First-principles data

* wurtzite Al0.75Sc0.25N with Mg on 6.25% of the cation sites and compensating vacancies on 2.08% of the N sites, stress-free, one quasi-random Al33Sc12Mg3N47 cell: DFT-PBEsol (remark: the same calculation in r2SCAN+rVV10 missed its lab check) εxx^∞ (x ⊥ c) 5.32, ion-clamped dielectric constant parallel to c 5.69
* transition state for diffusion of O into the stepped Ir(211) surface, end states: most stable surface site and most stable subsurface site down to 2.15 Å, moving atom: the most weakly adsorbed of 7 O per cell (9.6 nm⁻²), others remain adsorbed: rev-vdW-DF2 (remark: the saddle leads to a state with another adatom moved) largest shift in a host atom's position caused by all oxygen atoms in the cell 0.71 Å, host-lattice strain energy per cell due to all O atoms 3.51 eV
* Σ25 (534)[11-2] symmetric tilt grain boundary in fcc Rh: DFT (r2SCAN) closest Rh-Rh approach 2.47 Å
* dissociative ionization of gaseous BCl₂(NH₃) to BCl₂⁺ + NH₃ + 2e⁻ by electron impact: r2SCAN-D4//ωB97X-D3(BJ) (remark: not checked against measurements) thermochemical reaction threshold ΔE(0 K) 8.58 eV